Task: estimate the DFT (PBEsol) result for α-In2Se3-type AlGaTe3 QL, atomic order Te-Al-Te-Ga-Te (bottom first) (polar form taken as the one with the 4-coordinated metal below, here a different polar stacking, AbBaC, at that form's lattice constant) (remark: not checked against measurements; rough, as the gap is nearly or fully closed; the gap closes away from the polar form, so it's sensitive to the k-mesh; the polar form is unstable).
Answer: energy relative to the polar phase 3.23 meV per 5-atom cell